Computed values

## intermetallic La₄Fe₂Sn₅ in P1̄, No. 2
r²SCAN results
E_f: -0.61 eV atom⁻¹

## MgAl₆O₁₀ (magnesium aluminum oxide) in Cm, No. 8
r²SCAN results
E_f: -3.23 eV atom⁻¹

## CoTi₆N₄ (cobalt titanium nitride) in Cmcm, No. 63
r²SCAN results
E_f: -1.54 eV atom⁻¹

## intermetallic Nb₄Mn₃Fe in Pmmm, No. 47
r²SCAN results
E_f: 0.04 eV atom⁻¹

## SrLaAsS in R3m, No. 160
r2SCAN+rVV10 results
E_f: -2.09 eV atom⁻¹

## Tl₂Mn₂VSe₄ (thallium manganese vanadium selenide) in C2/m, No. 12
r²SCAN results
E_f: -0.80 eV atom⁻¹

## Fr2CaSnCl6 in Fm-3m
r2SCAN+rVV10 results
E_f: -2.16 eV atom⁻¹

## Ce3CrN6 in Cmc21
r²SCAN results
E_f: -1.35 eV atom⁻¹

## U₂CoC₂H in Immm, No. 71
r²SCAN results
E_f: -0.29 eV atom⁻¹

## VCr₃Al₂C₂ (vanadium chromium aluminum carbide) in P3m1, No. 156
r²SCAN results
E_f: -0.24 eV atom⁻¹

## intermetallic Y₂CuGa₂ in C2/m, No. 12
r²SCAN results
E_f: -0.64 eV atom⁻¹

## ordered Rb₁.₅K₀.₅PdAs in Pm, No. 6
r2SCAN+rVV10 results
E_f: -0.45 eV atom⁻¹

## Sr₂MnInS₅ (strontium manganese indium sulfide) in Cmc2₁, No. 36
r²SCAN results
E_f: -1.50 eV atom⁻¹

## Cd₃(CO₃)(SeO₃)(OH)₂ in Pnma, No. 62
r2SCAN+rVV10 results
E_f: -1.30 eV atom⁻¹

## K₂Ba₃Cu₂Sb₂S₁₀ in C2/m, No. 12
r2SCAN+rVV10 results
E_f: -1.24 eV atom⁻¹

## La₈Si₅Sb in I4̄, No. 82
r²SCAN results
E_f: -0.86 eV atom⁻¹

## MgTeO₃ in Pnma, No. 62
r²SCAN results
E_f: -1.85 eV atom⁻¹

## intermetallic BaPd₂InAl in P4/nmm, No. 129
r²SCAN results
E_f: -0.70 eV atom⁻¹

## CaYAuSe₃ (calcium yttrium gold selenide) in Pnma, No. 62
r²SCAN results
E_f: -1.64 eV atom⁻¹

## Sn3AsTeSe in P21/m
r2SCAN+rVV10 results
E_f: -0.21 eV atom⁻¹

## intermetallic AuGaAl in P4₂/mmc, No. 131
r²SCAN results
E_f: -0.34 eV atom⁻¹

## MgRuRhSi in F-43m
r²SCAN results
E_f: -0.63 eV atom⁻¹

## intermetallic Ca₂Ni₄ZnGa₃ in P4̄m2, No. 115
r²SCAN results
E_f: -0.39 eV atom⁻¹

## intermetallic Lu₂CoAl₃ in P6₃/mmc, No. 194
r²SCAN results
E_f: -0.51 eV atom⁻¹